Computed values

The reaction [C4H7O]* + HfCl4 → Cl* + [C4H7O]HfCl3* at a full inhibitor layer of butanal (bound by butanal → C4H7O* + ½ H2; 5.9 per nm²) on bare Mo(110) (1.54 nm² cell) was studied in rev-vdW-DF2//r²SCAN+rVV10 (remark: not checked against measurements; a higher saddle may lie on the way; an unconfirmed saddle), where its saddle-point energy relative to the isolated reactants equals 1.48 eV and its activation barrier from the adsorbed state equals 1.91 eV.

The reaction Si-O + HBr → Si-Br + H-O of one molecule with one Si-O bond in SiO2 in non-crystalline form (single 1.63 Å bond picked for low TS energy, attacked Si 4-fold coordinated by O, leaving O 2-fold coordinated by Si, bond angle at that O 122°) was studied in rev-vdW-DF2 on r²SCAN+rVV10 geometries (remark: barely checked against measurements; a learned potential made the glass; probably about 0.2 eV too low, to judge by coupled cluster on molecules), where its energy of the activated complex relative to the free gas and the bare glass equals 0.67 eV and its E_act with respect to the molecule's most favorable state next to the bond equals 1.17 eV.

Within optB88-vdW//r²SCAN+rVV10, the reaction [C6H6N]* + MoO2Cl2 → Cl* + [C6H6N]MoO2Cl at a full inhibitor layer of aniline (bound by aniline + OH* → C6H6N* + H2O; 4.5 per nm²) on amorphous Al2O3 with 7.2 OH per nm² (1.11 nm² cell) (remark: not checked against measurements; from a constrained structure, not a true saddle; one patch of a glass that a learned potential made; the constraint may raise the top; the slab has a lower form) is found to have a saddle-point energy relative to the isolated reactants of 1.02 eV and an activation barrier from the adsorbed state of 1.41 eV.

Within r²SCAN+rVV10, the reaction N-H* + HfCp(NMe2)3 → N-Hf(C5H5)(NMe2)2* + HNMe2 (HfCp(NMe2)3 = (cyclopentadienyl)tris(dimethylamido)hafnium) at a full inhibitor layer of butylamine (bound by BuNH2 → C4H11N*; 1.7 per nm²), less one molecule per cell, on amorphous Si3N4 with 4.3 NH2 and 4.3 NH per nm² (1.16 nm² cell) (remark: not checked against measurements; its edge-sharing tetrahedra may be unusually reactive; one patch of a glass that a learned potential made; the slab has a lower form) is found to have a saddle-point energy relative to the isolated reactants of -0.16 eV, an activation barrier from the adsorbed state of 1.01 eV, a change in transition-state energy on inhibition, inhibited minus uninhibited, most favourable site on each surface of 0.32 eV and an E(separated products) − E(separated reactants) of -0.82 eV.

Within r²SCAN+rVV10, the reaction Hf(NMe2)4 → Hf(NMe2)3* + NMe2* (Hf(NMe2)4 = tetrakis(dimethylamido)hafnium) at a full inhibitor layer of N,N-dimethylaniline (bound by PhNMe2 → C8H10N* + ½ H2; 2.0 per nm²) on bare W(110) (1.48 nm² cell) (remark: not checked against measurements; from a constrained structure, not a true saddle) is found to have a saddle-point energy relative to the isolated reactants of 1.90 eV, an activation barrier from the adsorbed state of 2.81 eV and a change in transition-state energy on inhibition, inhibited minus uninhibited, most favourable site on each surface of 5.48 eV.

Within r²SCAN+rVV10, the reaction [C4H7O2]* + HfCp(NMe2)3 → NMe2* + [C4H7O2]Hf(C5H5)(NMe2)2* (HfCp(NMe2)3 = (cyclopentadienyl)tris(dimethylamido)hafnium) at a full inhibitor layer of butanoic acid (bound by nPrCOOH + OH* → C4H7O2* + H2O; 5.0 per nm²), less one molecule per cell, on OH-terminated amorphous HfO2 (6.7 OH nm⁻²) (1.19 nm² surface unit cell) (remark: not checked against measurements; from a constrained structure, not a true saddle; one patch of a glass that a learned potential made) is found to have a saddle-point energy relative to the isolated reactants of 3.10 eV and an activation barrier from the adsorbed state of 4.08 eV.

Within rev-vdW-DF2//r²SCAN+rVV10, the reaction iPrOH → OiPr* + H* (by O-H scission, with the H going to the surface's N; iPrOH = isopropanol) on bare TiN(100) (1.16 nm² cell) (remark: r2SCAN+rVV10 missed its lab check on barriers) is found to have a saddle-point energy relative to the isolated reactants of -0.44 eV.

Within rev-vdW-DF2//r²SCAN+rVV10, the reaction RuEt(CO)2* + H2 → RuH(CO)2* + C2H6 (with further changes of bonds) on Si(100)-(2×1), with one H on each dimer atom, carrying the product of Si-H* + RuCpEt(CO)2 → Si-RuEt(CO)2* + CpH (1.18 nm² cell) (remark: not checked against measurements; a lower path may exist) is found to have a saddle-point energy relative to the isolated reactants of 0.00 eV.